Calculated properties

layered perovskite NaLaTiO<sub>4</sub>, p-type carriers | r2SCAN with spin–orbit coupling (remark: The holes are so heavy that they may hop rather than move in bands, which the calculation assumes) | S (600 K, doping 1e+18 cm⁻³): 855 μV K⁻¹ | S (600 K, doping 1e+19 cm⁻³): 657 μV K⁻¹ | S (600 K, doping 1e+20 cm⁻³): 458 μV K⁻¹ | S (600 K, doping 1e+21 cm⁻³): 259 μV K⁻¹
RbBa<sub>4</sub>Sb<sub>3</sub>O (space group I4/mcm), p-type carriers | HSE06 with spin–orbit coupling | S (600 K, doping 1e+18 cm⁻³): 673 μV K⁻¹ | S (600 K, doping 1e+19 cm⁻³): 475 μV K⁻¹ | S (600 K, doping 1e+20 cm⁻³): 281 μV K⁻¹ | S (600 K, doping 1e+21 cm⁻³): 100 μV K⁻¹
LaWN3 (space group R3c), holes | HSE06 with spin–orbit coupling | S (600 K, doping 1e+18 cm⁻³): 728 μV K⁻¹ | S (600 K, doping 1e+19 cm⁻³): 529 μV K⁻¹ | S (600 K, doping 1e+20 cm⁻³): 333 μV K⁻¹ | S (600 K, doping 1e+21 cm⁻³): 153 μV K⁻¹
Cu2CdSnSeS3 (space group Cm), electrons | HSE06 with spin–orbit coupling | S (600 K, doping 1e+18 cm⁻³): -334 μV K⁻¹ | S (600 K, doping 1e+19 cm⁻³): -157 μV K⁻¹ | S (600 K, doping 1e+20 cm⁻³): -53 μV K⁻¹
K<sub>3</sub>Y(BO<sub>3</sub>)<sub>2</sub> (space group Pnnm), p-type carriers | r2SCAN with spin–orbit coupling | S (600 K, doping 1e+18 cm⁻³): 703 μV K⁻¹ | S (600 K, doping 1e+19 cm⁻³): 505 μV K⁻¹ | S (600 K, doping 1e+20 cm⁻³): 308 μV K⁻¹ | S (600 K, doping 1e+21 cm⁻³): 126 μV K⁻¹
SrAl<sub>2</sub>O<sub>4</sub> (strontium monoaluminate) (space group P2<sub>1</sub>), p-type carriers | HSE06 with spin–orbit coupling (remark: The holes are so heavy that they may hop rather than move in bands, which the calculation assumes) | S (600 K, doping 1e+18 cm⁻³): 774 μV K⁻¹ | S (600 K, doping 1e+19 cm⁻³): 576 μV K⁻¹ | S (600 K, doping 1e+20 cm⁻³): 378 μV K⁻¹ | S (600 K, doping 1e+21 cm⁻³): 187 μV K⁻¹
C<sub>2</sub>H<sub>5</sub>LiS (lithium thioethoxide) (space group P2<sub>1</sub>/c), n-type conduction | r2SCAN with spin–orbit coupling | S (600 K, doping 1e+18 cm⁻³): -582 μV K⁻¹ | S (600 K, doping 1e+19 cm⁻³): -384 μV K⁻¹ | S (600 K, doping 1e+20 cm⁻³): -197 μV K⁻¹ | S (600 K, doping 1e+21 cm⁻³): -58 μV K⁻¹
Sr2CaMoO6 (space group P21/c), electrons | r2SCAN with spin–orbit coupling | S (600 K, doping 1e+18 cm⁻³): -715 μV K⁻¹ | S (600 K, doping 1e+19 cm⁻³): -517 μV K⁻¹ | S (600 K, doping 1e+20 cm⁻³): -322 μV K⁻¹ | S (600 K, doping 1e+21 cm⁻³): -145 μV K⁻¹
SrCaTeSe (space group R3m), n-type conduction | r2SCAN with spin–orbit coupling | S (600 K, doping 1e+18 cm⁻³): -580 μV K⁻¹ | S (600 K, doping 1e+19 cm⁻³): -382 μV K⁻¹ | S (600 K, doping 1e+20 cm⁻³): -194 μV K⁻¹ | S (600 K, doping 1e+21 cm⁻³): -60 μV K⁻¹
Ca<sub>2</sub>MgMoN<sub>4</sub> (space group Pmn2<sub>1</sub>), p-type carriers | r2SCAN with spin–orbit coupling | S (600 K, doping 1e+18 cm⁻³): 724 μV K⁻¹ | S (600 K, doping 1e+19 cm⁻³): 526 μV K⁻¹ | S (600 K, doping 1e+20 cm⁻³): 329 μV K⁻¹ | S (600 K, doping 1e+21 cm⁻³): 150 μV K⁻¹
RhPSe (space group P2<sub>1</sub>3), n-type conduction | r2SCAN with spin–orbit coupling (remark: The undoped crystal's own electrons and holes change the coefficient by 10 μV/K or more up to 10¹⁸ per cm³ at 900 K, and the second set's often at heavier doping and lower temperature too. Those values hang on the gap, and on giving electrons and holes the same relaxation time. r2SCAN usually makes a gap too narrow. HSE06 gives these bands a gap of 1.79 eV) | S (600 K, doping 1e+18 cm⁻³): -813 μV K⁻¹ | S (600 K, doping 1e+19 cm⁻³): -615 μV K⁻¹ | S (600 K, doping 1e+20 cm⁻³): -417 μV K⁻¹ | S (600 K, doping 1e+21 cm⁻³): -224 μV K⁻¹
Zn4B6O12S (space group I-43m), holes | r2SCAN with spin–orbit coupling (remark: The holes are so heavy that they may hop rather than move in bands, which the calculation assumes) | S (600 K, doping 1e+18 cm⁻³): 898 μV K⁻¹ | S (600 K, doping 1e+19 cm⁻³): 700 μV K⁻¹ | S (600 K, doping 1e+20 cm⁻³): 501 μV K⁻¹ | S (600 K, doping 1e+21 cm⁻³): 303 μV K⁻¹
CuYCaSeS₂ (space group Cmcm), electrons | HSE06 with spin–orbit coupling | S (600 K, doping 1e+18 cm⁻³): -559 μV K⁻¹ | S (600 K, doping 1e+19 cm⁻³): -362 μV K⁻¹ | S (600 K, doping 1e+20 cm⁻³): -175 μV K⁻¹ | S (600 K, doping 1e+21 cm⁻³): -51 μV K⁻¹
In2WO6 (space group P42/mnm), holes | r2SCAN with spin–orbit coupling | S (600 K, doping 1e+18 cm⁻³): 683 μV K⁻¹ | S (600 K, doping 1e+19 cm⁻³): 485 μV K⁻¹ | S (600 K, doping 1e+20 cm⁻³): 290 μV K⁻¹ | S (600 K, doping 1e+21 cm⁻³): 129 μV K⁻¹
CaAgScF<sub>6</sub> (space group P4<sub>2</sub>nm), n-type conduction | HSE06 with spin–orbit coupling | S (600 K, doping 1e+18 cm⁻³): -530 μV K⁻¹ | S (600 K, doping 1e+19 cm⁻³): -333 μV K⁻¹ | S (600 K, doping 1e+20 cm⁻³): -153 μV K⁻¹ | S (600 K, doping 1e+21 cm⁻³): -38 μV K⁻¹
insizwaite (platinum dibismuthide), n-type conduction | HSE06 with spin–orbit coupling | S (600 K, doping 1e+18 cm⁻³): 13 μV K⁻¹ | S (600 K, doping 1e+19 cm⁻³): 13 μV K⁻¹ | S (600 K, doping 1e+20 cm⁻³): 10 μV K⁻¹ | S (600 K, doping 1e+21 cm⁻³): -25 μV K⁻¹
BaTaS3 (space group P63/mmc), electrons | r2SCAN with spin–orbit coupling (remark: The undoped crystal's own electrons and holes change the coefficient by 10 μV/K or more up to 10²¹ per cm³ at 300 K, up to 10²¹ at 600 K and up to 10²¹ at 900 K, and the second set's often at heavier doping and lower temperature too. Those values, of which some even have their sign reversed, hang on the overlap, and on giving electrons and holes the same relaxation time. r2SCAN can close a real gap) | S (600 K, doping 1e+18 cm⁻³): 3 μV K⁻¹ | S (600 K, doping 1e+19 cm⁻³): 3 μV K⁻¹ | S (600 K, doping 1e+20 cm⁻³): 4 μV K⁻¹ | S (600 K, doping 1e+21 cm⁻³): 14 μV K⁻¹
Li<sub>3</sub>AuS<sub>2</sub> (space group Ibam), p-type carriers | HSE06 with spin–orbit coupling | S (600 K, doping 1e+18 cm⁻³): 563 μV K⁻¹ | S (600 K, doping 1e+19 cm⁻³): 368 μV K⁻¹ | S (600 K, doping 1e+20 cm⁻³): 198 μV K⁻¹ | S (600 K, doping 1e+21 cm⁻³): 73 μV K⁻¹
SbTeSe (space group C2/m), n-type conduction | r2SCAN with spin–orbit coupling (remark: The undoped crystal's own electrons and holes change the coefficient by 10 μV/K or more up to 10¹⁹ per cm³ at 300 K, up to 10²⁰ at 600 K and up to 10²⁰ at 900 K, and the second set's often at heavier doping and lower temperature too. Those values, of which some even have their sign reversed, hang on the overlap, and on giving electrons and holes the same relaxation time. r2SCAN can close a real gap. HSE06 gives these bands a gap of 0.21 eV) | S (600 K, doping 1e+18 cm⁻³): 2 μV K⁻¹ | S (600 K, doping 1e+19 cm⁻³): -21 μV K⁻¹ | S (600 K, doping 1e+20 cm⁻³): -112 μV K⁻¹ | S (600 K, doping 1e+21 cm⁻³): -66 μV K⁻¹
MgNb<sub>4</sub>O<sub>10</sub> (space group P1), n-type conduction | r2SCAN with spin–orbit coupling (remark: The undoped crystal's own electrons and holes change the coefficient by 10 μV/K or more up to 10¹⁹ per cm³ at 600 K and up to 10²⁰ at 900 K, and the second set's often at heavier doping and lower temperature too. Those values hang on the gap, and on giving electrons and holes the same relaxation time. r2SCAN usually makes a gap too narrow. HSE06 gives these bands a gap of 1.26 eV) | S (600 K, doping 1e+18 cm⁻³): -304 μV K⁻¹ | S (600 K, doping 1e+19 cm⁻³): -455 μV K⁻¹ | S (600 K, doping 1e+20 cm⁻³): -291 μV K⁻¹ | S (600 K, doping 1e+21 cm⁻³): -111 μV K⁻¹
Hg<sub>3</sub>Te<sub>2</sub>Br<sub>2</sub> (space group I2<sub>1</sub>3), n-type conduction | r2SCAN with spin–orbit coupling | S (600 K, doping 1e+18 cm⁻³): -594 μV K⁻¹ | S (600 K, doping 1e+19 cm⁻³): -396 μV K⁻¹ | S (600 K, doping 1e+20 cm⁻³): -207 μV K⁻¹ | S (600 K, doping 1e+21 cm⁻³): -70 μV K⁻¹
Al1 Ga1 Se4 Sr1 (space group P4/nbm), p-type transport | HSE06 with spin–orbit coupling | S (600 K, doping 1e+18 cm⁻³): 690 μV K⁻¹ | S (600 K, doping 1e+19 cm⁻³): 491 μV K⁻¹ | S (600 K, doping 1e+20 cm⁻³): 294 μV K⁻¹ | S (600 K, doping 1e+21 cm⁻³): 108 μV K⁻¹
AlSb (aluminium antimonide) (space group P4<sub>2</sub>/mnm), p-type carriers | r2SCAN with spin–orbit coupling (remark: The undoped crystal's own electrons and holes change the coefficient by 10 μV/K or more up to 10¹⁸ per cm³ at 900 K, and the second set's often at heavier doping and lower temperature too. Those values hang on the gap, and on giving electrons and holes the same relaxation time. r2SCAN usually makes a gap too narrow. HSE06 gives these bands a gap of 1.12 eV) | S (600 K, doping 1e+18 cm⁻³): 520 μV K⁻¹ | S (600 K, doping 1e+19 cm⁻³): 327 μV K⁻¹ | S (600 K, doping 1e+20 cm⁻³): 163 μV K⁻¹ | S (600 K, doping 1e+21 cm⁻³): 60 μV K⁻¹
MgGaAlTe<sub>2</sub>Se<sub>2</sub> (space group P1), p-type carriers | HSE06 with spin–orbit coupling | S (600 K, doping 1e+18 cm⁻³): 695 μV K⁻¹ | S (600 K, doping 1e+19 cm⁻³): 497 μV K⁻¹ | S (600 K, doping 1e+20 cm⁻³): 302 μV K⁻¹ | S (600 K, doping 1e+21 cm⁻³): 130 μV K⁻¹
AgIn3Sb2Te2 (space group P-4m2), holes | r2SCAN with spin–orbit coupling (remark: The undoped crystal's own electrons and holes change the coefficient by 10 μV/K or more up to 10¹⁹ per cm³ at 300 K, up to 10¹⁹ at 600 K and up to 10²⁰ at 900 K, and the second set's often at heavier doping and lower temperature too. Those values, of which some even have their sign reversed, hang on the gap, and on giving electrons and holes the same relaxation time. r2SCAN usually makes a gap too narrow. HSE06 gives these bands a gap of 0.27 eV) | S (600 K, doping 1e+18 cm⁻³): -52 μV K⁻¹ | S (600 K, doping 1e+19 cm⁻³): 129 μV K⁻¹ | S (600 K, doping 1e+20 cm⁻³): 153 μV K⁻¹ | S (600 K, doping 1e+21 cm⁻³): 54 μV K⁻¹
ScSbTe<sub>3</sub> (space group Pnma), p-type carriers | HSE06 with spin–orbit coupling | S (600 K, doping 1e+18 cm⁻³): 602 μV K⁻¹ | S (600 K, doping 1e+19 cm⁻³): 405 μV K⁻¹ | S (600 K, doping 1e+20 cm⁻³): 217 μV K⁻¹ | S (600 K, doping 1e+21 cm⁻³): 58 μV K⁻¹
CeHf7O16 (space group P-1), holes | DFT-HSE06 | S (600 K, doping 1e+18 cm⁻³): 721 μV K⁻¹ | S (600 K, doping 1e+19 cm⁻³): 523 μV K⁻¹ | S (600 K, doping 1e+20 cm⁻³): 323 μV K⁻¹ | S (600 K, doping 1e+21 cm⁻³): 116 μV K⁻¹
In<sub>3</sub>HfF<sub>7</sub> (space group Cm), n-type conduction | r2SCAN with spin–orbit coupling | S (600 K, doping 1e+18 cm⁻³): -607 μV K⁻¹ | S (600 K, doping 1e+19 cm⁻³): -410 μV K⁻¹ | S (600 K, doping 1e+20 cm⁻³): -216 μV K⁻¹ | S (600 K, doping 1e+21 cm⁻³): -68 μV K⁻¹
BaGe<sub>4</sub>O<sub>9</sub> (barium tetragermanate) (space group P321), n-type conduction | HSE06 with spin–orbit coupling | S (600 K, doping 1e+18 cm⁻³): -459 μV K⁻¹ | S (600 K, doping 1e+19 cm⁻³): -265 μV K⁻¹ | S (600 K, doping 1e+20 cm⁻³): -101 μV K⁻¹
CaSbAsO<sub>6</sub> (space group P-31c), n-type conduction | HSE06 with spin–orbit coupling | S (600 K, doping 1e+18 cm⁻³): -477 μV K⁻¹ | S (600 K, doping 1e+19 cm⁻³): -283 μV K⁻¹ | S (600 K, doping 1e+20 cm⁻³): -114 μV K⁻¹
Ag<sub>3</sub>SbS<sub>4</sub> (space group I-42m), n-type conduction | r2SCAN with spin–orbit coupling (remark: The undoped crystal's own electrons and holes change the coefficient by 10 μV/K or more up to 10¹⁸ per cm³ at 600 K and up to 10¹⁹ at 900 K, and the second set's often at heavier doping and lower temperature too. Those values hang on the gap, and on giving electrons and holes the same relaxation time. r2SCAN usually makes a gap too narrow. HSE06 gives these bands a gap of 1.16 eV) | S (600 K, doping 1e+18 cm⁻³): -305 μV K⁻¹ | S (600 K, doping 1e+19 cm⁻³): -156 μV K⁻¹ | S (600 K, doping 1e+20 cm⁻³): -65 μV K⁻¹
K<sub>3</sub>Rh(C<sub>2</sub>O<sub>4</sub>)<sub>2</sub>Cl<sub>2</sub>·4H<sub>2</sub>O (space group C2/m), p-type carriers | r2SCAN with spin–orbit coupling (remark: The holes are so heavy that they may hop rather than move in bands, which the calculation assumes) | S (600 K, doping 1e+18 cm⁻³): 765 μV K⁻¹ | S (600 K, doping 1e+19 cm⁻³): 567 μV K⁻¹ | S (600 K, doping 1e+20 cm⁻³): 368 μV K⁻¹ | S (600 K, doping 1e+21 cm⁻³): 169 μV K⁻¹